methylated amorphous SiO$_2$ with 2.8 × 10¹⁴ Si-CH$_3$/cm² and 1.4 × 10¹⁴ OH/cm² (SiOCH model), reaction AlH3(NMe3) → AlH3* + NMe3 (AlH3(NMe3) = trihydrido(trimethylamine)aluminium) at a full inhibitor layer of (dimethylamino)trimethylsilane (bound by SiMe3(NMe2) + H* → SiC3H9* + C2H7N; 0.7 per nm²), surface cell area 1.45 nm², p = 10 Pa
functional: transition-state theory on optB88-vdW//r²SCAN+rVV10
remark: not checked against measurements; one patch of a glass that a learned potential made; the slab may have a lower form; with estimated vibrations
log10 of the rate constant of desorption of the gaseous product in s⁻¹ (250 °C): 11.7